Calculated properties

Compound; Symmetry; System; Functional; Remark; Result
Au1 In1 Ni1; F-43m; on the lattice of AuAgIn; r2SCAN; -; magnetization M 0.13 Bohr magnetons per atom
Hf2 Pt1 Se8 Sn1; P2/m; -1.2% uniaxial strain along [100]; rVV10; -; frequency of the lowest Γ-point optical mode (negative values denote imaginary frequencies) -61.52 cm-1
B2 Hf1 Ru2; I4/mmm; at 12 GPa; optB88-vdW; without LO-TO splitting; maximum zone-center phonon frequency (no LO-TO splitting) 648 cm-1
Ag1 I4 In1 Rb2; P2/m; -; r2SCAN; -; mean bond length between the Ag site and its 6 nearest neighbours 3.228 angstrom
CrNi2; Cmcm; -; PBEsol; without LO-TO splitting; maximum zone-center phonon frequency (no LO-TO splitting) 320 cm-1
Ba4N2FCl; R-3m; -; HSE06; -; m_e* 0.59 mₑ
Cu2 Ti3 W1; P4/mmm; -; BLYP; -; density of states within about 0.2 eV of the Fermi energy 1.254 states/eV per atom
Al1 Ge2 In1 La1; P3m1; -; r2SCAN; -; bulk elastic modulus 66 GPa
Ge1 Si1 Ti2 Zr2; P4mm; -; SOGGA; -; E_form -0.86 eV atom⁻¹
Hf1 Se2 Te2 Ti1; P2/m; +1% uniaxial strain along [010]; LDA; -; "density of states within about 0.2 eV of the Fermi energy 0.306 states/eV per atom; E_strain 0.582 meV per atom; applied uniaxial stress (σ > 0 for tension) 0.807 GPa"
Ge2 Mg1 Pd1 Sr1; I-4m2; +1.5% shear strain between [100] and [001]; PET-OMat-S (machine-learned potential); -; frequency of the lowest Γ-point optical mode (negative values denote imaginary frequencies) 85.56 cm-1
Ba2SrTeS2; Cm; -; PBEsol+D3(BJ); -; theoretical E_g 1.64 eV